MgTaIr2 (Fm-3m) by DFT (PBEsol) → average volume per atom 15.3 Å³/atom